r2SCAN gives Ti4MoN4 (I4/m) a crystallographic density D_x of 6.10 g cm⁻³, an energy relative to competing phases of 98 meV atom⁻¹, an atomization energy per atom of 6.46 eV/atom and a DOS at E_F of 0.29 per eV per atom.
r2SCAN predicts that Mg2InRuO6 (No. 146) has a crystallographic density D_x of 5.47 g cm⁻³, an energy relative to competing phases of 21 meV atom⁻¹ and an atomization energy per atom of 4.94 eV/atom.
r²SCAN+rVV10 predicts that Ni2ZnAs2 (No. 186) has a crystallographic density D_x of 7.67 g cm⁻³, an energy relative to competing phases of 38 meV atom⁻¹, an atomization energy per atom of 3.77 eV/atom and a DOS at E_F of 0.40 per eV per atom.
r2SCAN predicts that CaRu2Se5 (No. 31) has a crystallographic density D_x of 6.51 g cm⁻³, an energy relative to competing phases of 222 meV atom⁻¹ and an atomization energy per atom of 4.17 eV/atom.
r²SCAN+U gives BaLaMnF7 (No. 19) a crystallographic density D_x of 5.08 g cm⁻³ and an energy relative to competing phases of 71 meV atom⁻¹.
r2SCAN gives V3In2Sn5 (P-1) a crystallographic density D_x of 7.33 g cm⁻³, an energy relative to competing phases of 58 meV atom⁻¹, an atomization energy per atom of 3.54 eV/atom and a DOS at E_F of 0.37 per eV per atom.
r²SCAN+U+rVV10 predicts that Fe2Si4O11 (No. 2) has a crystallographic density D_x of 2.86 g cm⁻³ and an energy relative to competing phases of 84 meV atom⁻¹.
PBEsol gives BaFe4As4 (No. 123) a crystallographic density D_x of 6.61 g cm⁻³, an energy relative to competing phases of 156 meV atom⁻¹ and a DOS at E_F of 0.65 per eV per atom.
r2SCAN gives Cr2ZnGe (No. 12) a crystallographic density D_x of 6.62 g cm⁻³, an energy relative to competing phases of 231 meV atom⁻¹, an atomization energy per atom of 2.90 eV/atom and a DOS at E_F of 0.36 per eV per atom.
r2SCAN predicts that Ba4CuO4 (No. 166) has a crystallographic density D_x of 5.39 g cm⁻³, an energy relative to competing phases of 207 meV atom⁻¹, an atomization energy per atom of 4.85 eV/atom and a DOS at E_F of 0.23 per eV per atom.
PBEsol predicts that Re3Al (Pm-3n) has a crystallographic density D_x of 16.85 g cm⁻³, an energy relative to competing phases of 250 meV atom⁻¹ and a DOS at E_F of 0.64 per eV per atom.
r²SCAN+rVV10 gives ZnIn2SnSb4 (No. 112) a crystallographic density D_x of 5.69 g cm⁻³, an energy relative to competing phases of 5 meV atom⁻¹, an atomization energy per atom of 2.84 eV/atom and a DOS at E_F of 0.02 per eV per atom.
r²SCAN+U+rVV10 gives Fe3O3(OH)3·H2O (No. 4) a crystallographic density D_x of 4.04 g cm⁻³ and an energy relative to competing phases of 25 meV atom⁻¹.
r²SCAN+U+rVV10 gives Cu2CoSbO5 (No. 14) a crystallographic density D_x of 5.98 g cm⁻³ and an energy relative to competing phases of 72 meV atom⁻¹.
r2SCAN predicts that La2Zn2BN3 (Immm) has a crystallographic density D_x of 5.85 g cm⁻³, an energy relative to competing phases of 241 meV atom⁻¹, an atomization energy per atom of 4.88 eV/atom and a DOS at E_F of 0.14 per eV per atom.
r2SCAN gives NaTiSi2O6 (No. 15) a crystallographic density D_x of 3.38 g cm⁻³, an energy relative to competing phases of -15 meV atom⁻¹ and an atomization energy per atom of 6.17 eV/atom.
r2SCAN gives CrNiC (Pnma) a crystallographic density D_x of 7.21 g cm⁻³, an energy relative to competing phases of 83 meV atom⁻¹, an atomization energy per atom of 5.17 eV/atom and a DOS at E_F of 0.47 per eV per atom.
r2SCAN predicts that Sc3ZrN4 (No. 194) has a crystallographic density D_x of 5.08 g cm⁻³, an atomization energy per atom of 6.73 eV/atom and a DOS at E_F of 0.052 per eV per atom.
r2SCAN predicts that Sc3Fe2Si3 (No. 63) has a crystallographic density D_x of 4.29 g cm⁻³, an energy relative to competing phases of 4 meV atom⁻¹, an atomization energy per atom of 5.10 eV/atom and a DOS at E_F of 0.35 per eV per atom.
r2SCAN predicts that Ca3Sb (No. 62) has a crystallographic density D_x of 2.86 g cm⁻³, an energy relative to competing phases of 85 meV atom⁻¹, an atomization energy per atom of 2.91 eV/atom and a DOS at E_F of 0.38 per eV per atom.
r²SCAN+rVV10 predicts that Cu2CSe3 (No. 5) has a crystallographic density D_x of 5.48 g cm⁻³, an energy relative to competing phases of 113 meV atom⁻¹, an atomization energy per atom of 4.04 eV/atom and a DOS at E_F of 0.24 per eV per atom.
r²SCAN+rVV10 predicts that VSnAs2 (No. 143) has a crystallographic density D_x of 6.57 g cm⁻³, an energy relative to competing phases of 68 meV atom⁻¹, an atomization energy per atom of 3.94 eV/atom and a DOS at E_F of 0.38 per eV per atom.
r²SCAN+U gives NiCrO3 (No. 2) a crystallographic density D_x of 5.50 g cm⁻³ and an energy relative to competing phases of 41 meV atom⁻¹.
r²SCAN+U gives Cu3O4 (No. 4) a crystallographic density D_x of 6.00 g cm⁻³ and an energy relative to competing phases of 78 meV atom⁻¹.